Simulation summary

Task: estimate the r²SCAN-D4//ωB97X-D3(BJ) result for the gas-phase dissociative electron attachment e⁻ + Ni(CO)(PF3) → Ni(PF3)⁻ + CO (remark: not checked against measurements).
Answer: thermochemical threshold energy at 0 K 1.25 eV

Q: What does ωB97M-V//PBE0-D3(BJ) give for the gas-phase reaction WF5(NHtBu) → WF5 + NHtBu (remark: not checked against measurements; unsure, as CCSD(T) disagrees)?
A: The bond dissociation enthalpy at 298 K is 303.4 kJ/mol, the Gibbs energy of reaction at 298 K and 1 bar is 241 kJ/mol, the Gibbs energy of reaction at 500 K and 1 bar is 197 kJ/mol and the Gibbs energy of reaction at 700 K and 1 bar is 153 kJ/mol.

Task: estimate the RPBE result for Mo_6 on clean TaC(100) (adsorption only, no surface reaction) (remark: the same calculation in r2SCAN+rVV10 missed its lab check; a larger cell may hold a lower, longer shape).
Answer: energy of the heaped or upright form less the flat-lying form 0.74 eV

Task: estimate the optB88-vdW//r²SCAN+rVV10 result for the reaction C6H15O3Si* + H2 → Si(nPr)(OMe)3 + H* at a full inhibitor layer of trimethoxy(propyl)silane (bound by Si(nPr)(OMe)3 → SiC6H15O3* + ½ H2; 1.9 per nm²) on bare ruthenium(0001) (in-plane cell area 1.57 nm²) (remark: r2SCAN+rVV10 missed its lab check on layers' densities and losses; the reference surface relaxed to a lower form).
Answer: reaction energy (from the separated reactants to the adsorbed products) -0.69 eV, reaction energy (from the separated reactants to the separated products) 0.55 eV and desorption energy of the gaseous product 1.24 eV